Within PBEsol ΔSCF on r²SCAN geometries, substitutional N complexed with substitutional Si in C (carbon) in #227 (charge +1, atom: C with 3 C at 1.52 to 1.55 Å and 1 N at 1.54 Å, 1.5 Å from the defect) (remark: such values missed their lab check) is found to have a C 1s XPS chemical shift relative to the defect-free host of 2.19 eV. Within transition-state theory on rev-vdW-DF2//r²SCAN+rVV10, tetrakis(dimethylamido)zirconium adsorbed on a-Al$_2$O$_3$ with an OH site density of 7.2 sites/nm² (1.11 nm² periodic slab model) (remark: not checked against measurements; crowded by its periodic images; includes a surface proton's move; one patch of a glass that a learned potential made; the slab has a lower form) is found to have a k$_B$ T² d ln k$_{des}$/dT for molecular desorption at 250 °C of 1.66 eV, a lg(k$_{des}$/s⁻¹), molecular desorption, T = 150 °C of 4.1, a lg(k$_{des}$/s⁻¹), molecular desorption, T = 250 °C of 7.9, a lg(k$_{des}$/s⁻¹), molecular desorption, T = 350 °C of 10.4 and a lg(k$_{des}$/s⁻¹), molecular desorption, T = 450 °C of 12.3. NH$_2$/NH-terminated a-Si$_3$N$_4$ with 0.9 HF/nm² adsorbed (rearranged structure) (in-plane supercell area: 1.16 nm2) was studied in r²SCAN+rVV10 (remark: a rebuilt layer, which a real surface needn't reach; from a provisional projection; one patch of a glass that a learned potential made), where its avg. ICOHP (Si–N back bonds, intact), before modification, surface Si binding 1 added F equals -8.05 eV and its post-modification mean ICOHP of surviving back bonds to N at surface Si bonded to 1 added F equals -8.06 eV. the reactant-side complex (gas-phase insertion, ZnCl$_2$ + SiF$_2$ → Zn(SiClF$_2$)Cl) (singlet state) was studied in ωB97X-D3(BJ), where its molar entropy at 298 K and 1 bar referenced to the isolated reactants equals -128.3 J/(mol K), its Zn···F separation in the additional bonding contact between the reactants equals 2.12 Å, its Mayer bond order of the additional Zn–F bond between the two reactants equals 0.23 and its overall charge on the first reactant's atoms by Hirshfeld (stockholder) partitioning equals 0.10 e. Within harmonic transition-state theory on RPBE//rev-vdW-DF2, dissociation of adsorbed SiCl$_3$F into SiCl$_3$* and F* on Si-terminated TaSi$_2$(10$\bar{1}$2) (remark: the saddle is mainly another motion than the bond's breaking) is found to have a log10(k$_{rev}$/s⁻¹) at 300 °C, per site at unit coverages of 2.6 and a log₁₀ of the surface reaction probability per collision from the gas phase at 300 °C of -14.1. Within ωB97M-V//ωB97X-D3(BJ), the gas-phase dissociation Zr(MeCp)Me(OMe) → Zr(MeCp)Me + OCH3 (remark: not checked against measurements) is found to have a bond dissociation energy D_0 of 5.13 eV. A W interstitial defect in zincblende aluminum phosphide was studied in DD-RSH-CAM (remark: a lower state may be missing; a charge may not be stable; this method missed its lab check), where its most positive stable charge equals 3 e. Within CCSD(T)//ωB97X-D3(BJ), the gas-phase dissociative ionization e⁻ + AlCl(NEtMe) → Al(NEtMe)⁺ + Cl + 2 e⁻ (remark: not checked against measurements) is found to have a thermochemical threshold at 0 K of 11.11 eV.